Simulation summary

Task: estimate the transition-state theory on HSE06-D3(BJ)//r2SCAN+rVV10 result for the reaction Ge-O-H* + AlMe3 → Ge-O-AlMe2* + CH4 (next cycle's ligand exchange; following O-H* + GeCl4 → O-GeCl3* + HCl and then O-GeCl3* + H2O → O-GeCl2(OH)* + HCl and then O-GeCl2(OH)* + H2O → O-GeCl(OH)2* + HCl and then O-GeCl(OH)2* + H2O → O-Ge(OH)3* + HCl; the grafted Ge is bonded to one O of the surface) on (101) face of α-cristobalite (SiO2) bearing 4.9 single silanols (≡Si–OH) per square nanometre (1.63 nm² surface cell) (remark: r2SCAN+rVV10 missed its lab check on barriers).
Answer: log10 surface reaction rate constant (s⁻¹, from the adsorbed state, 100 °C) 7.1, log10 surface reaction rate constant (s⁻¹, from the adsorbed state, 200 °C) 8.4, log10 surface reaction rate constant (s⁻¹, from the adsorbed state, 300 °C) 9.3 and log10 surface reaction rate constant (s⁻¹, from the adsorbed state, 400 °C) 9.8

Task: estimate the transition-state theory on HSE06-D3(BJ)//r2SCAN+rVV10 with a CCSD(T) cluster correction result for the etch step (*N)2(*NH)SiF + HF(g) + H2O(g) → (*N)2SiF2···*NH2 + H2O(g) (HF adding across the Si-N back bond (to *NH), with H2O as the proton's relay; biaxially strained by -4%) on β-Si3N4(0001) surface with 6.0 NH2 groups and 6.0 NH groups per nm² (1.38 nm² supercell) (remark: r2SCAN+rVV10 missed its lab check on barriers; other bonds change too; the products lie above the transition state).
Answer: log10 of the elementary-step rate constant in s⁻¹ from the adsorbed state at T = 25 °C -17.8, log10 of the elementary-step rate constant in s⁻¹ from the adsorbed state at T = 250 °C -4.9 and log10 of the elementary-step rate constant in s⁻¹ from the adsorbed state at T = 600 °C 1.9

Task: estimate the transition-state theory on r2SCAN+rVV10 result for the etch step (*Ge)2(*GeH)Ge(OH) + H2O(g) + H2O(g) → (*Ge)(*GeH)Ge(OH)2 + *GeH + H2O(g) (H2O breaking the Ge-Ge back bond, with a second H2O as the proton's relay) on Ge(100)-2×1 with the dangling bond of every dimer atom saturated by one H (1.28 nm² supercell) (remark: this method missed its lab check on barriers).
Answer: log10 of the elementary-step rate constant in s⁻¹ from the adsorbed state at T = 25 °C -17.7, log10 of the elementary-step rate constant in s⁻¹ from the adsorbed state at T = 250 °C -5.2 and log10 of the elementary-step rate constant in s⁻¹ from the adsorbed state at T = 600 °C 1.5